DFT results

| Crystal | Space group | Functional | Density [g/cm³] | Energy above competing phases [meV/atom] | Cohesive energy [eV/atom] | measured |
|---|---|---|---|---|---|---|
| antifluorite K₂Se | Fm3̄m, no. 225 | r2SCAN+rVV10 | 2.35 | -174 | 2.81 | density 2.29 g/cm³ (cubic, 298 K), cohesive energy 2.7 eV per atom (heats of formation) |
| KPb2F5 | Imm2 | r2SCAN meta-GGA | 5.74 | 24 | 3.97 | - |
| KAg3Br4 | Pm-3m | r2SCAN+rVV10 | 5.48 | 72 | 2.79 | - |
| trigonal PbSrTeO₆ | P312, no. 149 | r2SCAN+rVV10 | 6.36 | -13 | 4.44 | - |